Simulation summary

crystal  space group  system  functional  remark  γ_surf [J m⁻²]
MgNb2O6  Pbcn  (211) surface  r2SCAN  -  1.10
BaAg3Al5  Cmcm  (131) face  r2SCAN  -  0.93
LiCu6  R-3  (10-11) face  r2SCAN  -  1.49
L21 Fe2CrAl  -  (331) face  r2SCAN  -  2.44
Fe7Ni2  P-3m1  (10-16) face  r2SCAN  -  2.56
HfTaAlC  P-6m2  (10-11) face  r2SCAN  -  2.29
ZnHfO3  R-3  (0001) face  r2SCAN  -  0.58
Fe13Rh3  P4/mmm  (210) face  r2SCAN  -  2.54
Cr2B3  Cmcm  (131) face, ISPIN = 1  LDA  -  2.46
Ca2Ni2Cu  Immm  (013) face, ISPIN = 1  r2SCAN+rVV10  -  1.17
BiZr2O2  I4/mmm  (103) face  r2SCAN  -  0.94
Hf5Ge3N  P63/mcm  (0001) face  r2SCAN  -  2.02
BaZnGaF7  P21/c  (10-1) surface  r2SCAN  perhaps lowered by a distortion  0.55
ordered Cd0.8Zn0.2Se  R3m  (11-23) face  r2SCAN+rVV10  -  0.55
Ag2SiS3  Cc  (110) face  r2SCAN  -  0.30
ordered In0.5Ga0.5N  I-42d  (102) face  r2SCAN  -  1.72
Pr12Ni6Zn  Im-3  (211) surface, no spin  r2SCAN  perhaps lowered by a distortion  0.94
Zr2Ir  I4/mcm  (211) face  r2SCAN  -  1.89
Ba3ThSe7  Imm2  (010) surface  r2SCAN+rVV10  -  0.50
RbTbCdTe3  Cmcm  (041) face  r2SCAN+rVV10  -  0.39
magnesium orthostannate  Cmc21  (130) face  r2SCAN  -  1.18
D88 pentatitanium trisilicide  -  (10-10) face  r2SCAN  -  2.44
Ti3Ni13  P4/mmm  (001) surface  PBEsol  -  2.55
CdZnTeSe  R3m  (01-18) face  r2SCAN  -  0.35